formula  space group  case  functional  remark  result
α-Ga2O3:Hf (R-3c) with Hf_Ga on 3.12% of Ga sites, 1.3×10²¹ cm⁻³  -  periodically repeated neutral dopants, lattice constants fixed at the undoped r2SCAN values, no SOC  TASK on r2SCAN geometries  not checked against measurements  height of the Fermi level above the conduction band bottom in the undoped crystal with the same free-electron density and a uniform neutralising background 1.214 eV
clean In0.5Ga0.5As(110) with adsorbed SF6  -  coverage 0.69 per nm², reacted: split into SF3 (unbound), F (on In), F (on As) and F (on Ga), 3 S-F bonds opened  rev-vdW-DF2//r2SCAN+rVV10  the same calculation in r2SCAN+rVV10 missed its lab check; the alloy is an ordered stand-in; other products may be lower  reactive chemisorption energy, gas-phase reference (negative = exothermic) -2.60 eV
overall reaction RuCl4(g) + 2H2O(g) = Ru(s) + O2(g) + 4HCl(g)  -  -  RPBE//rev-vdW-DF2  this method missed its lab check, putting depositions too far uphill  reaction energy (electronic) 3.00 eV; reaction free energy ΔG(T = 200 °C, pi = 1 bar for each gas) 1.51 eV; reaction free energy ΔG(T = 300 °C, pi = 1 bar for each gas) 1.28 eV; reaction free energy ΔG(T = 400 °C, pi = 1 bar for each gas) 1.04 eV
niobium disilicide  P6222, no. 180  self-supporting film (orientation (10-10), thickness 1.2 nm), 17 atomic planes thick, silicon outermost on each side, initially 0.66 Å from the silicon plane beneath, conduction along [1-210] at 300 K  DFT (r2SCAN)  not checked against measurements  ballistic conductance per width G/W at -0.2 eV relative to the Fermi level 3.33 G₀/nm; ballistic conductance per width G/W at -0.1 eV relative to the Fermi level 3.67 G₀/nm; ballistic conductance per width G/W at +0.1 eV relative to the Fermi level 3.95 G₀/nm; ballistic conductance per width G/W at +0.2 eV relative to the Fermi level 3.94 G₀/nm
C  Fd-3m  Tc on C's site, charge 0, spin 1/2, about D2d symmetry, nucleus: C with 4 C at 1.54 to 1.56 Å, 2.96 Å from the atom with the most spin, mean of 8 alike  PBEsol on HSE06 geometries  -  isotropic HFCC for ¹³C -0.96 MHz; dipolar ¹³C hyperfine coupling constant T (A∥ = a_iso + 2T) 0.64 MHz; ∫(ρ↑ − ρ↓) dV over the atom's Voronoi cell 0.000 electrons
zinc  P63/mmc, no. 194  cleavage along the (11-20) plane, stepped cut, 4.52 × 9.84 Å cell  DFT (r2SCAN)  not checked against measurements; may depend on the slab's thickness  relaxed W_sep (two-surface total, lowest-energy r2SCAN geometry found) 1.576 J/m2
sapphire (alumina)  -  lanthanum incorporated on the aluminum sublattice adjacent to yttrium incorporated on the aluminum sublattice, charge +1, spin 1/2, about C1 symmetry, nucleus: Al with 6 O at 1.84 to 1.97 Å, 1.87 Å from the atom with the most spin  r2SCAN on HSE06 geometries  -  ²⁷Al quadrupolar coupling constant 2.22 MHz; ∫(ρ↑ − ρ↓) dV over the atom's Voronoi cell -0.004 electrons
Ga at the As site near the GaAs(110) interface with HfO2 on top  -  3.1 Å into the GaAs from interface 1, the upper (110) face of GaAs against HfO2, at a site bonded to 4 Ga, Fermi level at the VBM of GaAs, against α-Ga and grey As  hybrid DFT (HSE06)  one site in one model; includes a wider rearrangement of the stack; not converged with the cell's size; a hybrid's energy for a metal is a doubtful reference; not checked against measurements  ΔEf, charge state +2 1.75 eV